First-principles data

formula  space group  case  method  result
La₃Sn₂Zn₂  Immm, no. 71  -  DFT-r2SCAN  formation energy from the elements -0.73 eV/atom
GaRu₄Ti₅  P4/mmm, no. 123  -  r2SCAN+SOC  electronic DOS in a window of about ±0.4 eV centered on the Fermi energy 0.538 states/eV per atom
CaPRu  P4/nmm, no. 129  (100) face, 12.1 Å film  DFT-r2SCAN  E_surf 1.24 J/m^2
Sc2ZrIn  I4/mmm  (100) surface, 6.6 Å film  DFT-r2SCAN  mean distance to the closest neighbouring atom 3.069 Å; height difference between the highest and lowest nuclei in the film 4.385 Å; separation of the closest pair of atoms 2.983 Å
CoPd₂  Immm, no. 71  -  BEEF-vdW  B0 157 GPa
AuHfTa  P4/nmm, no. 129  (100) face, 10.3 Å film  optB86b-vdW  E_vac − EF 4.10 eV
Au3Cu2  -  (001) film, about 13 Å thick ({111} on the underlying tetragonal axes), with Pd for the outermost Au  DFT-r2SCAN  E_vac − EF 4.59 eV
cubic zirconium carbide  -  Zn on the Zr site, 1 in 16  LDA+U+SOC  electronic DOS in a window of about ±0.4 eV centered on the Fermi energy 0.254 states/eV per atom